Simulation summary

Compound & Space group & System & experiment & Method & Remark & Result \\
\hline
TlNb2PS10 & Pc & - & - & r2SCAN+rVV10 and r2SCAN & - & elastic constant (C11) 35.9 GPa; elastic constant (C12) 10.8 GPa; elastic constant (C13) 17.6 GPa; elastic constant (C22) 35.9 GPa; elastic constant (C23) 15.7 GPa; elastic constant (C33) 91.7 GPa \\
Sr2MnTiO5 & Ima2 & - & - & r2SCAN+U and HSE06 & - & largest longitudinal e 2.03 C/m²; largest longitudinal d 15.6 pC/N; largest shear d 33.8 pC/N; size of hydrostatic d 7.8 pC/N; largest longitudinal g 40.4 mV m/N; largest thickness coupling k2 4.3 % \\
YAuAl & Pnma & - & - & DFT-r2SCAN & without LO-TO splitting & highest zone-center phonon 303 cm-1 \\
Cu2SiSeS2 & Imm2 & - & - & DFT-r2SCAN & - & largest longitudinal e 0.09 C/m²; largest longitudinal d 1.0 pC/N; largest shear d 2.3 pC/N; size of hydrostatic d 0.0 pC/N; largest longitudinal g 9.9 mV m/N; largest thickness coupling k2 0.1 % \\
lithium niobate-type magnesium metatitanate & - & T/K = 300 & MgTiO3 (R-3): thermal conductivity = 6.7 W/(m K) (ceramic, 298 K, 1.7% porosity), thermal conductivity = 7.53 W/(m K) (commercial dielectric ceramic grade) & DFT-r2SCAN & - & lattice thermal conductivity (a) 13 W/(m K); lattice thermal conductivity (b) 13 W/(m K); lattice thermal conductivity (c) 12 W/(m K) \\
YbMgSn & P-62m & free carriers (electrons) & - & r2SCAN + spin-orbit coupling & The undoped crystal's own electrons and holes change the coefficient by 10 μV/K or more up to 10²⁰ per cm³ at 300 K, up to 10²¹ at 600 K and up to 10²¹ at 900 K, and the second set's often at heavier doping and lower temperature too. Those values hang on the overlap, and on giving electrons and holes the same relaxation time. r2SCAN can close a real gap & Seebeck coefficient at 300 K (doping 1e+18 per cm³) -106 μV/K; Seebeck coefficient at 300 K (doping 1e+19 per cm³) -106 μV/K; Seebeck coefficient at 300 K (doping 1e+20 per cm³) -105 μV/K; Seebeck coefficient at 300 K (doping 1e+21 per cm³) -82 μV/K \\
gallogermanate iodide sodalite (Na4Ga3Ge3O12I) & - & - & - & DFT-r2SCAN & - & strongest infrared line 789 cm-1; strongest infrared line's intensity 4539 km/mol; total infrared intensity 10767 km/mol; highest polar longitudinal frequency 858 cm-1 \\
Ni2Ge3O8 & C2/m & at 600 K & - & r2SCAN+U & - & median free path (heat carriers) 41 nm; median speed (heat carriers) 3.9 km/s; median lifetime (heat carriers) 8.8 ps \\
Bi4InSe7 & P-3m1 & - & - & PBEsol + spin-orbit coupling & - & resistivity at 300 K (a) 650 μΩ cm; resistivity at 300 K (c) 1700 μΩ cm \\
Ba3SnTeS4 & Cmcm & - & - & r2SCAN+rVV10 & - & vibrational free energy (50 K) 24 meV/atom; vibrational free energy (100 K) 17 meV/atom; vibrational free energy (200 K) -10 meV/atom; vibrational free energy (298 K) -48 meV/atom; vibrational free energy (600 K) -209 meV/atom; vibrational free energy (1000 K) -482 meV/atom \\
AgZn2InTe4 & I-42m & hole carriers & - & HSE06 + spin-orbit coupling & - & Seebeck coefficient at 600 K (doping 1e+18 per cm³) 545 μV/K; Seebeck coefficient at 600 K (doping 1e+19 per cm³) 350 μV/K; Seebeck coefficient at 600 K (doping 1e+20 per cm³) 174 μV/K; Seebeck coefficient at 600 K (doping 1e+21 per cm³) 59 μV/K \\
aluminum diboride & P6/mmm & T/K = 600 & - & DFT-r2SCAN & - & median free path (heat carriers) 5.0 nm; median speed (heat carriers) 8.1 km/s; median lifetime (heat carriers) 0.65 ps \\
MgNi2IrO6 & R3 & - & - & r2SCAN+U & - & highest phonon frequency 700 cm-1; mean phonon frequency 375 cm-1; Debye temperature of the mean phonon frequency 719 K; widest phonon gap 27 cm-1; zero point energy 69.7 meV/atom; isochoric specific heat at 298 K 0.436 J/(g K) \\
Ba4Mn3O7(BO3) & Amm2 & - & - & r2SCAN+U & - & highest phonon frequency 1318 cm-1; highest longitudinal phonon frequency at gamma 1318 cm-1; mean phonon frequency 332 cm-1; Debye temperature of the mean phonon frequency 638 K; widest phonon gap 233 cm-1; zero point energy 61.8 meV/atom \\
NaCu(SO4)F & C2/c & - & - & DFT-HSE06 & - & electronic permittivity 2.56; refractive index 1.60; birefringence 0.094; reflectance below the gap 0.053; electronic polarisability 7.60 Å³ per formula unit \\
Ba3SrTa2O9 & P-3m1 & electrons & - & HSE06 + spin-orbit coupling & - & highest power factor over relaxation time (300 K) 20 ×10¹⁰ W/(m K² s); highest power factor over relaxation time (600 K) 50 ×10¹⁰ W/(m K² s); highest power factor over relaxation time (900 K) 72 ×10¹⁰ W/(m K² s) \\